DFT results

| formula | symmetry | system | method | remark | result |
|---|---|---|---|---|---|
| BaRuN3 | Pmc21 | - | PET-OMat-S (machine-learned potential) | - | ΔHf -0.32 eV atom⁻¹ |
| RbSrSb | P63/mmc | - | r2SCAN meta-GGA | - | Debye temperature from elastic constants 199.8 K |
| VNi | I41/amd | - | r2SCAN meta-GGA | - | average DOS within approximately ±0.2 eV of the Fermi level 0.810 states/eV per atom; mean carrier speed at the Fermi energy 2.884 10⁵ m/s; spin polarization ratio near the Fermi energy 30.69 %; highest spin moment of any atom 1.151 μB; energy relative to the CsCl-type phase -58.04 meV atom⁻¹ |
| Ag2CrSe2F | Pmmn | (010)-layered antiferromagnetic order | DFT (PBEsol) | - | highest spin moment of any atom 2.701 μB; total energy with respect to the ferromagnetically initialized calculation 63.00 meV per Cr atom |
| orthoenstatite-type MgGeO3 | - | (001)-plane biaxial strain: -0.75% | r2SCAN meta-GGA | doubtful | hole conductivity effective mass (directional harmonic mean) 6.379 m₀ |
| strontium titanium lead oxide Sr2TiPbO6 | R3 | constrained to the Sr2ZrPbO6 lattice | HSE06 hybrid DFT | doubtful | hole conductivity effective mass (directional harmonic mean) 2.092 m₀ |
| Ru-Cu-Al compound RuCu3Al5 | I-4m2 | uniaxial strain ε = -1.2% along [100] | r2SCAN meta-GGA | - | atomic volume 15.4 Å³/atom |
| AgGaClBr3 | P1 | - | DFT (PBEsol) | - | ΔHf -0.84 eV atom⁻¹ |
| MnNiGe4 | P4/mmm | - | BEEF-vdW | - | atomic volume 16.4 Å³/atom |
| Lu-Ir-Al compound LuIrAl | P-62m | - | PET-OMAD-S (machine-learned potential) | without LO-TO splitting | ω_max(Γ) 341 1/cm |
| ScTe | P63/mmc | - | LAK | - | average DOS within approximately ±0.2 eV of the Fermi level 0.648 states/eV per atom |
| CaBeSbH | P3m1 | - | HSEsol | - | computed electronic band gap 1.82 eV |
| YW4Cu3O12 | Im-3 | on the lattice of YCr4Cu3O12 | DFT (PBEsol) | - | bulk modulus B0 423 GPa |
| lanthanum nickel germanide LaNi2Ge2 | I4/mmm | - | r2SCAN meta-GGA | - | ΔHf -0.72 eV atom⁻¹ |
| BiS2 | C2/m | - | HSE06+D3 | - | atomic volume 27.6 Å³/atom |
| Mg3Zn2S2Te3 | Imm2 | - | PET-MAD-S 1.6 (machine-learned potential) | - | lowest q = 0 optical phonon frequency ν_opt (minus sign if imaginary) 36.56 1/cm |
| nickel tantalum oxide NiTa2O6 | P4_2/mnm | - | HSE06 hybrid DFT | - | magnetic moment 0.22 μ_B/atom |
| Mg-Pd-Al-Ga compound Mg6Pd2AlGa | Pmm2 | - | LAK | - | average DOS within approximately ±0.2 eV of the Fermi level 0.335 states/eV per atom |
| titanium selenide TiSe | P6_3/mmc | constrained to the TiPo lattice | DFT (PBEsol) | - | average DOS within approximately ±0.2 eV of the Fermi level 1.044 states/eV per atom; mean carrier speed at the Fermi energy 1.874 10⁵ m/s |
| vanadium cobalt silicide V5CoSi2 | P-4m2 | uniaxial strain ε = +3.6% along [110] | DFT-LDA | - | average DOS within approximately ±0.2 eV of the Fermi level 0.789 states/eV per atom |
| V-Al compound V4Al | Fmmm | - | PET-OMat-S (machine-learned potential) | - | bulk modulus B0 155 GPa |
| ordered Cs0.5K2.5As | P3m1 | constrained to the CsK5P2 lattice | r2SCAN meta-GGA | - | nearest-neighbor distance averaged over all atoms 3.358 Å; mean bond length between the As site and its 11 nearest neighbours 3.568 Å |
| Y4Ag3Zn | P4/mmm | +2% biaxial strain in the (001) plane | DFT (PBEsol) | - | atomic volume 23.0 Å³/atom |
| scandium silicide ScSi2 | Fm-3m | - | DFT-LDA | - | ΔHf 0.01 eV atom⁻¹ |
| C4H4AlI3N2 | P-1 | - | r2SCAN+D3(BJ) | - | ΔHf -0.34 eV atom⁻¹ |
| Ba4Mg3Cu | P4/mmm | - | HSE06 hybrid DFT | - | ΔHf -0.01 eV atom⁻¹ |
| Pd4Co5 | I4/mmm | no spin | r2SCAN meta-GGA | - | average DOS within approximately ±0.2 eV of the Fermi level 2.491 states/eV per atom; energy relative to the ferromagnetically initialized state 778.5 meV per Co atom |
| Ta-V-Cr-Rh compound Ta2V2CrRh | Pm | - | r2SCAN+rVV10 | - | average DOS within approximately ±0.4 eV of the Fermi level 0.693 states/eV per atom |
| Mn-Ag-Au compound MnAg9Au2 | P4/mmm | - | PBEsol+SOC | - | magnetic moment 0.34 μ_B/atom |
| Ag2SiSe3 | Cc | pressure: 6 GPa | r2SCAN meta-GGA | - | atomic volume 21.0 Å³/atom |
| silver zinc tin sulfide Ag2ZnSnS4 | Aem2 | - | PBEsol+D3(BJ) | doubtful: it includes the strain energy of another functional's geometry | energy relative to the ordered I-42m structure -3.576 meV atom⁻¹ |
| B5PAs2Sb2 | Imm2 | - | DFT (PBEsol) | - | ΔHf 0.14 eV atom⁻¹ |